formula & system & method & Bader charge of B (one atom 3.8 Å from the defect's centre) [e] & Bader charge of B (one atom 4.0 Å from the defect's centre) [e] \\
\hline
hexagonal BN & aluminum–nitrogen complex (Al_B–N_B), at the experimental lattice parameters, charge state 0 & r2SCAN meta-GGA & 2.22 & 2.21 \\